Calculated properties

Crystal, Space group, System, Theory, ²⁷Al CQ [MHz], Voronoi spin population of the atom [electrons]
α-Al2O3, R-3c, "vacancy of Al, charge -2, spin 1/2, about C1 symmetry, nucleus: Al with 6 O at 1.83 to 1.95 Å, 1.87 Å from the atom with the most spin", PBEsol on HSE06 geometries, -1.81, -0.004
wurtzite aluminum nitride, -, "substitutional As impurity at the N site, charge +1, spin 1/2, about C3v symmetry, nucleus: Al with 4 N at 1.88 to 1.90 Å, 3.61 Å from the atom with the most spin, mean of 6 alike", DD-PBE0 on HSE06 geometries, -1.96, -0.001